Compound  Symmetry  Method  Perceptual lightness L*  CIE a*  b* value  Chroma C*
YScIr4  F-43m  r²SCAN  87  1  -2  3
Y₄BiS₂  Cmcm, #63  r²SCAN+rVV10  70  3  10  10
Ca₂Au₄ZnSi₃  P4̄m2, #115  r²SCAN  78  1  1  2
Pd₂PtBi₂  R3̄m, #166  r²SCAN  84  1  6  6
PtAuTe₄  C2/m, #12  r²SCAN+rVV10  89  -1  6  6
Pd₅InBi  P4/mmm, #123  r²SCAN  85  1  6  6
Ba5Mg4Au4  I4/m  r²SCAN  82  1  3  3
ScZn₂Al  Cmcm, #63  r²SCAN  81  -1  1  1